{"formula": "Ir4La3Sn4", "sg": "I-43m, #217", "xc": "DFT (r2SCAN)", "bulk elastic modulus [GPa]": 123}
{"formula": "GaSc6Te5", "sg": "C2/m, #12", "xc": "r²SCAN+rVV10", "C11 [GPa]": 115, "C12 [GPa]": 37.0, "C13 [GPa]": 47.2, "C22 [GPa]": 117, "C23 [GPa]": 48.2, "C33 [GPa]": 105}
{"formula": "Ag4Mg8Y", "sg": "I4/mmm, #139", "xc": "DFT (r2SCAN)", "yttrium 4d density of states at the Fermi energy per eV per yttrium atom": 1.84, "silver 4d density of states at the Fermi energy per eV per silver atom": 0.041}
{"formula": "Ni2Rh6Pt", "sg": "C2/m", "xc": "DFT (r2SCAN)", "ω_p [eV]": 5.62, "rms electron group velocity at E_F [×10⁵ m/s]": 3.59, "ρλ [×10⁻¹⁶ Ω m²]": 6.26, "plasma frequency along the direction where it is lowest [eV]": 4.76, "largest principal plasma frequency [eV]": 6.85, "resistivity × MFP along the best axis [×10⁻¹⁶ Ω m²]": 4.42}